First-principles data

rev-vdW-DF2 gives the (110) surface plane of fluorite-type Al2Cu (10.1 Å thick film) a work function φ of 4.65 eV.